Calculated properties

compound  space group  theory  theoretical band gap [eV]  expt.
Mg2Si  Pnma  EV93  0.00  Mg2Si (Fm-3m): band gap 0.8 eV (approximate value)